Calculated properties

the gas-phase dissociative electron attachment e⁻ + SnH2F2 → SnH2F⁻ + F by CCSD(T)//ωB97X-D3(BJ) (remark: not checked against measurements) → thermochemical threshold energy at 0 K 2.75 eV
unsupported (111) nanosheet of 5 cation layers taken from the cubic P-43m polymorph of ZrO₂, bare surfaces, constrained to its original symmetry by r2SCAN+rVV10 (remark: not checked against measurements; keeps its phase only while its symmetry is held; the k-mesh can miss a band edge) → ionisation energy (face with the higher vacuum level) 7.04 eV, ionisation energy (face with the lower vacuum level) 6.97 eV, electron affinity (face with the higher vacuum level) 2.92 eV, electron affinity (face with the lower vacuum level) 2.85 eV, calculated band gap (counting any surface states) 4.12 eV
reaction Ta(N(CH3)2)5(g) + 4 [Al(CH3)2Cl]2(g) + 2 H2(g) → Al3Ta(s) + Al(CH3)3(g) + 4 Al(CH3)Cl2(g) + 5 CH3NCH2(g) + 9 CH4(g) by rev-vdW-DF2 (remark: this method missed its lab check, putting depositions too far uphill) → electronic reaction energy 5.61 eV, reaction free energy with each gas at 1 bar (200 °C) -3.05 eV, reaction free energy with each gas at 1 bar (300 °C) -4.76 eV, reaction free energy with each gas at 1 bar (400 °C) -6.43 eV
a-HfO₂ terminated by OH at an areal density of 6.7 nm⁻², band of the antisymmetric Hf-O stretch of OH bonded to two Hf (one mode per cell), simulation cell of 1.2 nm² by PBEsol (remark: not checked against measurements; one small patch, and a learned potential made the glass; less sure, as it couples to atoms that were held; rough, from few k-points) → infrared intensity (per cell, summed over both in-plane directions) 640 km/mol